Calculated properties

When trigonal Al2 S1 Se3 Tl2 (#156) is calculated with PET-OMat-S (machine-learned potential), the min. optical phonon freq. at Γ (imag. as negative) is 29.09 cm-1.

We ran PET-OMat-S (machine-learned potential) on rhombohedral Pb1 S1 Se1 Sn1 (#160) ((0001) biaxial strain, ε = +2.4%) and found that its min. optical phonon freq. at Γ (imag. as negative) is -52.96 cm-1.

We ran SevenNet-l3i5 (machine-learned potential) on rhombohedral La2 Pt1 Ru3 (#166) and found that its min. optical phonon freq. at Γ (imag. as negative) is 32.56 cm-1.

When monoclinic As2 Cd1 P2 Sr4 Zn1 (#6) is calculated with DFT (PBEsol), the min. optical phonon freq. at Γ (imag. as negative) is 47.71 cm-1.

When cubic In1 Mg1 Pd1 Ru1 (#216) (biaxially strained by -2.4% in the (111) plane, cell otherwise fixed) is calculated with HSE06 hybrid DFT, the min. optical phonon freq. at Γ (imag. as negative) is 175.3 cm-1.

We ran DFT (PBEsol) on Sr2AuP (Fm-3m) and found that its min. optical phonon freq. at Γ (imag. as negative) is 74.06 cm-1 and its ne − no is 0.000.

We ran DFT-LDA on NbMo (Imma) and found that its min. optical phonon freq. at Γ (imag. as negative) is 187.3 cm-1.

When tetragonal Al2 Hf1 V1 (#139) is calculated with r2SCAN meta-GGA, the min. optical phonon freq. at Γ (imag. as negative) is 90.59 cm-1, the basal-plane resistivity due to electron-phonon scattering at 300 K is 17.60 uOhm cm, the c-axis ρe-ph at 300 K is 21.45 uOhm cm, the total EPC strength λ is 0.353 and the average distance an electron travels between collisions at 300 K is 8.255 nm.

We ran DFT-LDA on L12 TiPt₃ (lattice parameters set to HfPt₃ values) and found that its min. optical phonon freq. at Γ (imag. as negative) is 86.04 cm-1.

When rhombohedral F6 K1 P1 (#148) is calculated with DFT (PBEsol), the min. optical phonon freq. at Γ (imag. as negative) is 18.16 cm-1, the mean high-frequency relative permittivity is 1.897, the long-wavelength refractive index n∞ averaged over polarisation directions is 1.377 and the ne − no is 0.014.

We ran B1WC on cubic CaSiO3 perovskite (Pm-3m) and found that its min. optical phonon freq. at Γ (imag. as negative) is 233.5 cm-1.

When tetragonal ordered Sn₀.₂₅Si₀.₇₅O₂ (#81) is calculated with DFT (PBEsol), the min. optical phonon freq. at Γ (imag. as negative) is 17.78 cm-1, the mean high-frequency relative permittivity is 2.466, the long-wavelength refractive index n∞ averaged over polarisation directions is 1.571 and the ne − no is 0.035.